Computed values

crystal, symmetry, case, theory, remark, result
SbAsTe3, Pnma, "Bi substituting for Te (next to 1 As and 2 Sb), 1 in 24", r2SCAN+D3(BJ), -, substitution energy 0.71 eV
hexagonal Co, "P6/mmm, no. 191", "(11-20) surface, 9.7 Å thin film", HSE06, "doubtful: the cells may be in different spin or electronic states, so their differences needn't come from the stated change", density of states N(E) averaged over approximately EF ± 0.2 eV 0.229 states/eV per atom; DOS spin polarization near EF -4.01 %
rhombohedral Ni2AuSn4, "R-3m, no. 166", "(10-11) surface, 10.9 Å thin film", r2SCAN, -, density of states N(E) averaged over approximately EF ± 0.2 eV 0.355 states/eV per atom
Pd2Ni3PtSi4, Amm2, -, r2SCAN, -, bulk modulus B0 201 GPa